According to scalar-relativistic r2SCAN, an isolated neutral Hf–Re atom pair (lowest state found, E_int/Vnn, with Vnn the nuclear repulsion energy) (remark: not checked against measurements; lacks spin-orbit coupling, which matters here) has a screening function (1.1 Å apart) of 0.00217, a screening function (1.2 Å apart) of 0.00140, a screening function (1.3 Å apart) of 0.000887, a screening function (1.4 Å apart) of 0.000537, a screening function (1.5 Å apart) of 0.000303 and a screening function (1.6 Å apart) of 0.000150.

According to RPBE-D3//r2SCAN+rVV10, α-quartz SiO2(0001) (9.7 geminal silanols per nm²) with adsorbed NbCl5 (associative (non-dissociative) adsorption at 0.70 nm⁻²) (remark: the same calculation in r2SCAN+rVV10 missed its lab check) has an adsorption energy (negative if bound) of -0.66 eV.

According to transition-state theory on ωB97M(2)//PBE0-D3(BJ), the gas-phase reaction V(NEt2)4 → VH(NEt2)3 + EtN=CHMe (remark: not checked against measurements) has a log10 of the high-pressure rate constant in s⁻¹ (200 °C) of -9.0, a log10 of the high-pressure rate constant in s⁻¹ (300 °C) of -5.2 and a log10 of the high-pressure rate constant in s⁻¹ (400 °C) of -2.4.

At the ωB97M-V//ωB97X-D3(BJ) level, the gas-phase ion-pair formation e⁻ + GeHMeCl2 → GeMeCl2⁺ + H⁻ + e⁻ (remark: not checked against measurements) shows a thermochemical threshold energy at 0 K of 10.27 eV.

According to DFT (r2SCAN), wz-Al0.67Sc0.33N with a cation-site Y concentration of 8.33% ((0001) film, equibiaxial strain 0%, one SQS realization (Al28Sc16Y4N48), single polarization domain) (remark: not checked against measurements) has a piezoelectric constant e33 of 2.51 C/m², a piezoelectric constant e31 of -0.71 C/m², a piezoelectric constant e15 of -0.26 C/m² and a piezoelectric constant e31,f of a clamped film of -2.35 C/m².

At the r2SCAN with a full core hole level, the O atom (of those within 4 Å) whose 1s level changes most at an O vacancy (charge +2) in amorphous 5:1:3 indium-gallium-zinc oxide (remark: such values missed their lab check; a learned potential made the glass; some sites aren't minima in HSE06; some sites include a lasting rearrangement of the glass) shows a shift of the centroid of the O K-edge absorption (relative to the same atom without the defect, mean over 16 sites) of 0.04 eV, a shift of the centroid of the O K-edge absorption (relative to the same atom without the defect, lowest of 16 sites) of -0.38 eV, a shift of the centroid of the O K-edge absorption (relative to the same atom without the defect, highest of 16 sites) of 0.60 eV, a scatter (1σ) of the shift of the centroid of the O K-edge absorption (over 16 sites) of 0.27 eV, a shift of the centroid of the O K-edge absorption (relative to the same atom without the defect, mean over the 3 sites where it's bonded to 2 In and 2 Zn) of 0.17 eV and a shift of the centroid of the O K-edge absorption (relative to the same atom without the defect, mean over the 4 sites where it's bonded to 3 In and 1 Zn) of -0.13 eV.

According to r2SCAN ΔSCF on r2SCAN+rVV10 geometries, a Hf atom (bonded to 4 F, and to 2 Cl of the surface) of intact adsorbed HfF4 on Si(100)-(2×1) with two Cl atoms per dimer, one at each end (adsorption density 0.85 nm⁻²) (remark: not checked against measurements; at best metastable, as a reacted form is lower; less sure for a transition metal in a compound) has an initial-state part of the Hf 4f7/2 shift (relative to Hf bonded to 4 F in gaseous HfF4) of -0.36 eV.

According to rev-vdW-DF2, an adsorbate layer of N(CH3)2 on Al3Ti(110) with Al termination (supercell area of 1.4 nm²) (remark: not checked against measurements; lies above a mixture of thinner and denser layers in rev-vdW-DF2) has a mean formation energy per adsorbate (5.0 per nm², against CH4(g), NH3(g) and H2(g)) of 1.23 eV.